First-principles data

KLiZrF6 (space group P312) by r²SCAN+D3(BJ)-ATM -> lowest zone-center optical phonon frequency (negative if imaginary) 89.94 1/cm, relative permittivity ε_r (electronic contribution, averaged over directions) 1.967, n_avg (long-wavelength limit, mean over directions) 1.403, birefringence Δn (n_e − n_o) -0.029
MoNb3C2N2 (space group P3m1) by vdW-DF-cx -> theoretical band gap 0.00 eV
ZrAgGa2 (space group P4/mmm) by MACE-MPA-0 (machine-learned potential) -> formation energy per atom -0.41 eV per atom
Cu2NiSn (space group P4/mmm) by DFT (PBEsol) -> density of states N(E) averaged over approximately E_F ± 0.2 eV 0.438 states/eV per atom, mean Fermi velocity ⟨v_F⟩ 7.043 10⁵ m/s, Hill-averaged shear modulus G_H 54.57 GPa, VRH Young's modulus 146.3 GPa, single-crystal elastic constant C11 201.5 GPa, single-crystal elastic constant C12 142.1 GPa
CdRuPdIn (space group F-43m) by AM05 -> average volume per atom 16.3 Å3/atom
Cd2HgSSe2 (space group P3m1) by Stillinger-Weber (force field) -> lowest zone-center optical phonon frequency (negative if imaginary) 51.82 1/cm
SrLaCuIn (space group F-43m) by r²SCAN+SOC -> average volume per atom 29.0 Å3/atom
Al2NP (space group P3m1) by CAM-B3LYP -> theoretical min. direct gap 3.603 eV
Na4H2O2BrCl (space group Pm) by DFT (PBEsol) (remark: doubtful) -> m_h* (harmonic average over directions) 1.144 m0
Ca3SeTe2 (space group Immm) by rev-vdW-DF2 -> transverse sound velocity v_t of the polycrystalline aggregate 2.682 km/s, elastic Debye temperature θ_D 284.1 K
VGe2 (space group I4/mmm) by PET-OMat-S (machine-learned potential) -> formation energy per atom -0.11 eV per atom
kesterite-type Cu2ZnGeTe4, ε_biax = -0.5% in the (110) plane by BEEF-vdW -> theoretical band gap 0.00 eV
CdZn2S3 (space group P31m) by DFT (r2SCAN) -> average volume per atom 21.4 Å3/atom
cubic magnesium peroxide, biaxially strained by -1.5% in the (001) plane, cell otherwise fixed by DFT (r2SCAN) -> mean distance to the closest neighbouring atom 1.671 angstrom, distance from magnesium to the closest atom in its first coordination shell 2.049 angstrom, maximum first-shell bond length around magnesium 2.070 angstrom
manganese hexafluorotitanate (space group Fm-3m), uniaxially strained by +2% along [111] by PBEsol+U -> theoretical band gap 3.19 eV
MgGeTeO6 (space group P312) by SevenNet-l3i5+D3(BJ) (machine-learned potential) -> average volume per atom 11.0 Å3/atom
Pb2SnSe2Te (space group P-3m1), ε_biax = +3% in the (10-10) plane by DFT (LDA) -> theoretical band gap 0.00 eV
InGaBP3 (space group Cm) by DFT (PBEsol) -> polycrystalline longitudinal elastic wave velocity v_l 6.256 km/s, transverse sound velocity v_t of the polycrystalline aggregate 3.629 km/s, elastic Debye temperature θ_D 455.2 K
LaAgSi2 (space group Cmcm) by hybrid DFT (HSE06) -> density of states N(E) averaged over approximately E_F ± 0.2 eV 0.235 states/eV per atom
ordered Mg0.4Cd0.6S (space group R-3m), ε_biax = -1% in the (10-10) plane by PET-OMAD-S+D3(BJ) (machine-learned potential) -> E_strain 1.787 meV per atom, ⟨σ_∥⟩ (tension positive) -1.582 GPa
CaLaLiS3 (space group C2/m) by DFT (r2SCAN) -> calculated density 3.327 g/cc, mean distance to the closest neighbouring atom 2.709 angstrom, unit cell dimension a 18.08 angstrom, lattice parameter b 3.981 angstrom, c 8.107 angstrom, interaxial angle β in the conventional cell 105.2 °
PtTeCl2 (space group P-1) by vdW-DF-cx -> average volume per atom 23.5 Å3/atom
ordered Cd0.6Mg0.4S0.2Te0.8 (space group Imm2) by PET-OMAD-S (machine-learned potential) -> lowest zone-center optical phonon frequency (negative if imaginary) 29.21 1/cm, mean κ_lat (T = 300 K) 3.781 W/(m·K), lattice thermal conductivity (κ_xx + κ_yy + κ_zz)/3 at 300 K with one isotope per element 3.839 W/(m·K)
Sb2S2Te (space group R-3m) by rev-vdW-DF2 -> single-crystal elastic constant C33 38.45 GPa, single-crystal elastic constant C44 26.94 GPa, VRH Poisson's ratio 0.239
Ni4Au (space group R-3m), at a pressure of 4 GPa by DFT (r2SCAN) -> magnetic moment 0.59 Bohr magnetons per atom
2H-MoTe2 (space group P63/mmc), -3% biaxial strain in the (0001) plane by BEEF-vdW -> E_strain 22.07 meV per atom, ⟨σ_∥⟩ (tension positive) -4.511 GPa
Al2PAsO8 (space group Cmmm) by DFT (PBEsol) -> electron effective mass 0.37 m0
Ti2PtAl3 (space group P3m1) by EAM (force field) (remark: doubtful: it relaxed to a cell whose proportions differ from the given one's by over 8%) -> single-crystal elastic constant C44 25.84 GPa, VRH Poisson's ratio 0.348, polycrystalline longitudinal elastic wave velocity v_l 4.767 km/s, transverse sound velocity v_t of the polycrystalline aggregate 2.300 km/s, elastic Debye temperature θ_D 302.5 K
PtGaGe (space group F-43m) by DFT (r2SCAN) -> electron mean free path λ (300 K) 7.900 nm
ordered Hf0.25Ti0.75N (space group I4/mmm) by DFT (PBEsol) -> density of states N(E) averaged over approximately E_F ± 0.2 eV 0.402 states/eV per atom
HfTi2Cu3 (space group P-3m1), lattice parameters set to HfTi2Zn3 values by AM05 -> magnetic moment 0.40 Bohr magnetons per atom
Ba4PBiO (space group I4mm) by DFT (r2SCAN) -> electron effective mass 0.26 m0